Simulation summary

Cu4NiZr (F-43m, no. 216), neutral nickel on the copper site, supercell size: 24 atoms by DFT (PBEsol) → near-Fermi-level density of states (DOS, window half-width ≈ 0.4 eV) 0.518 states/eV per atom
Mo2WHfSi8 (Cmmm, no. 65), neutral molybdenum vacancy defect, supercell size: 24 atoms by DFT (PBEsol) → near-Fermi-level density of states (DOS, window half-width ≈ 0.4 eV) 0.312 states/eV per atom
PdTeI (P42/mmc, no. 131) by rMS-RPBEl (remark: doubtful) → near-Fermi-level density of states (DOS, window half-width ≈ 0.4 eV) 0.361 states/eV per atom
Cu3AgCo2 (P3m1, no. 156), substitutional nickel impurity at the copper site (next to 3 Ag and 9 Cu), x_Ni = 16.7% by hybrid DFT (HSE06) (remark: doubtful: the cells may be in different spin or electronic states, so their differences needn't come from the stated change) → near-Fermi-level density of states (DOS, window half-width ≈ 0.4 eV) 0.357 states/eV per atom, spin polarization near the Fermi level -36.45 %, net spin magnetic moment per cell 8.553 μ_B, largest local magnetic moment (spin contribution) 2.121 μ_B
Mo2Ti2S5Te3 (P3m1, no. 156), neutral tellurium vacancy defect (site 3 of 3), supercell size: 36 atoms by MS-PBEl → near-Fermi-level density of states (DOS, window half-width ≈ 0.4 eV) 0.530 states/eV per atom
CrWN2 (Cm), V substituting for Cr, 1 in 8 by DFT (PBEsol) → near-Fermi-level density of states (DOS, window half-width ≈ 0.4 eV) 0.474 states/eV per atom, spin polarization near the Fermi level 1.15 %, net spin magnetic moment per cell 1.29 μ_B, largest local magnetic moment (spin contribution) 2.191 μ_B
Mg5Sr (P4/mmm, no. 123), neutral strontium vacancy defect, supercell size: 54 atoms by DFT-LDA → near-Fermi-level density of states (DOS, window half-width ≈ 0.4 eV) 0.527 states/eV per atom
LaCaN4 (C2, no. 5), neutral lanthanum on the calcium site, supercell size: 24 atoms by r2SCAN+SOC → near-Fermi-level density of states (DOS, window half-width ≈ 0.4 eV) 0.455 states/eV per atom
Pb4Ca2Eu (Immm, no. 71) by DFT (r2SCAN) → near-Fermi-level density of states (DOS, window half-width ≈ 0.4 eV) 0.801 states/eV per atom, spin polarization near the Fermi level 46.18 %, largest local magnetic moment (spin contribution) 7.010 μ_B
TiCu7Al5 (C2), neutral Al vacancy (next to 6 Al, 7 Cu and 1 Ti), 26-atom cell by DFT (r2SCAN) → near-Fermi-level density of states (DOS, window half-width ≈ 0.4 eV) 0.420 states/eV per atom
Al4RhRu3 (I4/mmm, no. 139) by hybrid DFT (HSE06) → near-Fermi-level density of states (DOS, window half-width ≈ 0.4 eV) 0.414 states/eV per atom
Sr2YCu3O6 (P4/mmm) by DFT (PBEsol) → near-Fermi-level density of states (DOS, window half-width ≈ 0.4 eV) 0.268 states/eV per atom, GH 46.05 GPa, isotropic Young's modulus in the Voigt–Reuss–Hill (VRH) scheme 122.4 GPa, elastic constant C11 252.4 GPa, elastic constant C12 104.4 GPa, elastic constant C13 53.46 GPa
ZnCoSb (F-43m, no. 216), neutral interstitial antimony, supercell size: 24 atoms by r2SCAN+rVV10 → near-Fermi-level density of states (DOS, window half-width ≈ 0.4 eV) 0.553 states/eV per atom
Hf4BaS8 (R-3m, no. 166), neutral hafnium vacancy defect (site 2 of 2), supercell size: 26 atoms by rev-vdW-DF2 → near-Fermi-level density of states (DOS, window half-width ≈ 0.4 eV) 0.363 states/eV per atom
FeMnTa2 (P4/mmm, no. 123) by BEEF-vdW → near-Fermi-level density of states (DOS, window half-width ≈ 0.4 eV) 0.661 states/eV per atom, spin polarization near the Fermi level 44.68 %, largest local magnetic moment (spin contribution) 1.079 μ_B
Ga6Zn2Ba (P4/mmm, no. 123), substitutional aluminum impurity at the gallium site (10-fold site), 1 of 24 replaced by DFT (r2SCAN) (remark: doubtful) → near-Fermi-level density of states (DOS, window half-width ≈ 0.4 eV) 0.317 states/eV per atom